1. CoFe3B4 in Pm, #6: DFT-r2SCAN largest spin magnetic moment in an atom-centered sphere 2.12 μB